DFT results

| crystal | symmetry | case | method | remark | result |
|---|---|---|---|---|---|
| α-cristobalite SiO2(101) surface with 4.9 single silanol groups per nm² | - | C atom (in C2H6AlO; bonded to 3 H and C) of the adsorbed product of the step O-AlEt2* + H2O → O-AlEt(OH)* + C2H6 (earlier: AlEt3 monomer binds at O-H and loses Et as C2H6), θ = 0.61 nm⁻² | r²SCAN on r²SCAN+rVV10 geometries | the product may have lower forms | Bader charge of C (ground state) 0.01 e; Bader charge of C (with the core hole, counting its charge) -1.06 e; adsorbate's gain of Bader electrons with the core hole (which overstates the charge transfer) 0.06 |
| amorphous InGaZnO4 with a low mass density of 5.24 g cm⁻³ | - | In atom (neighbours O at 2.10, 2.11, 2.16 and 2.17 Å; nearest metal In at 3.15 Å; 1.96 Å from the defect) with the most spin in its sphere at an O vacancy (charge +1; the missing O was bonded to 2 In and 1 Ga; nearest metals In at 1.9 Å, In at 2.0 Å, Ga at 2.1 Å, Ga at 2.9 Å and In at 3.5 Å) | r2SCAN meta-GGA | a learned potential made the glass; this form is never the stable one in HSE06 | net s spin on the atom (in its PAW sphere) 0.079 electrons; net p spin on the atom (in its PAW sphere) 0.049 electrons; net d spin on the atom (in its PAW sphere) 0.014 electrons |
| bare Ru(0001) | - | reaction Hf(NEtMe)4 → C12H31HfN4* + H* (by C-H scission; Hf(NEtMe)4 = tetrakis(ethylmethylamido)hafnium) at a full inhibitor layer of bis(dimethylamino)dimethylsilane (bound by SiMe2(NMe2)2 → SiC6H17N2* + ½ H2; 1.9 per nm²), 1.57 nm² cell, gas at 10 Pa | transition-state theory on r²SCAN+rVV10 | not checked against measurements; the inhibitors move aside, over an unknown barrier; with estimated vibrations | Arrhenius activation energy of the reaction from the adsorbed state (250 °C) 1.02 eV; log10 of the prefactor of the reaction from the adsorbed state in s⁻¹ (250 °C) 9.7; log10 of the rate constant of the reaction from the adsorbed state in s⁻¹ (250 °C) -0.1; log10 of the reverse rate constant in s⁻¹ (250 °C) 5.3; log10 of the reaction probability per collision (250 °C) -13.6 |
| SiH2(NEt2)2 adsorbed on TiN(111), with a full layer of O in the places of the next N | - | molecularly adsorbed at 0.68 per nm² | vdW-DF2 | not checked against measurements; an idealized termination; at best metastable, as a reacted form is lower in r2SCAN+rVV10; a bond of the surface opens | adsorption energy (negative if bound) -1.72 eV |
| HfO2 | Pca21 | C on Hf's site | DD-RSH-CAM | - | transition level above valence band (0/-2) 5.08 eV; transition level below conduction band (0/-2) 2.02 eV |
| a free-standing (101) film of 4 cation layers cut from anatase (I41/amd) TiO2 | - | in-plane lattice relaxed, with areas as cut, bare | PBEsol on r²SCAN+rVV10 geometries | not checked against measurements | surface energy (mean of both faces) 0.6 J/m²; magnitude of the difference between its faces' vacuum levels 0.00 eV |
| Si-I | - | (In_Si–V_Si) defect complex, charge 0, spin 1/2, about C2h symmetry, nucleus: Si with 4 Si at 2.35 to 2.36 Å, 3.91 Å from the atom with the most spin, mean of 4 alike | HSE06 hybrid DFT | sensitive to the k-mesh; the isotropic part lacks core polarization | principal ²⁹Si hyperfine value (smallest in size) -6.91 MHz; principal ²⁹Si hyperfine value (middle in size) -7.22 MHz; principal ²⁹Si hyperfine value (largest in size) -15.4 MHz |